Formula, Space group, Case, Theory, Lattice thermal conductivity within one 100 nm grain (a) [W/(m K)], Lattice thermal conductivity within one 100 nm grain (b) [W/(m K)], Lattice thermal conductivity within one 100 nm grain (c) [W/(m K)]
monoclinic Y₂Ti₂O₇ (yttrium dititanate), C2/m, at a temperature of 300 K, DFT (r2SCAN), 3.1, 2.5, 2.6